crystal & symmetry & system & theory & remark & result \\
\hline
GaAlSb2 & P-4m2 & Gd on Ga's site, an ordered alloy, with the pure elements as reservoirs & rev-vdW-DF2 with HSE06 band edges & the guest's 4f shell is frozen; not checked against measurements & defect formation energy E^f for a mid-gap Fermi level 0.23 eV; favored charge state for the Fermi level at the gap center 0.00 e \\
a Ga dangling bond (backed by three N) with added F near the interface of Si3N4 on the polar faces of Al0.25Ga0.75N & - & 0.6 Å into the Al0.25Ga0.75N from interface 1, the metal face, (0001), of Al0.25Ga0.75N against Si3N4 & r2SCAN & one site in one model; shallow levels aren't counted; a lower structure may be missing; the passivant also bonds to other atoms; the carrier is trapped on other atoms nearby & stable defect charge at E$_{F}$ − E$_{V}$ = 0, with E$_{V}$ that of Al$_{0.25}$Ga$_{0.75}$N 1 e; charge state with the lowest formation energy for E$_{F}$ at the CBM of Al$_{0.25}$Ga$_{0.75}$N 0.00 e \\
m-zirconium(IV) oxide & - & W interstitial & r2SCAN & the spin is unsure; a lower state may be missing & no. of unpaired electrons for defect charge -1 1; no. of unpaired electrons for defect charge -2 0.0 \\
amorphous InGaZnO$_{4}$ generated with a cooling rate of 270 K/ps & - & O atom (bonded to 2 In and 1 Ga; 3.38 Å from the defect) at an O vacancy with one H 4.6 Å away (charge +1; as H on metal; the missing O was bonded to 1 In and 3 Zn; the metals nearest to the vacant site are Zn at 1.9 Å, Zn at 2.3 Å, In at 2.6 Å, Zn at 2.9 Å and Ga at 3.2 Å) & HSE06 on r²SCAN geometries & such values missed their lab check; a learned potential made the glass; includes a lasting rearrangement of the glass & ¹⁷O C_Q 2.48 MHz \\